Crystal	Space group	System	Functional	Theoretical E_g (direct) [eV]
TiSiO4	P-6m2, no. 187	+3% [1-100] uniaxial strain, lateral dimensions fixed	DFT (LDA)	3.849